Mg in the symmetric tilt Σ3(112)/[1-10] GB of fcc Cu, most stable site, one solute atom per 0.63 nm² by r²SCAN -> solute-to-nearest-Cu distance for the Mg solute 2.52 angstrom, net Bader charge of the Mg solute 1.59 e, Mg solute Voronoi volume 13.5 Å^3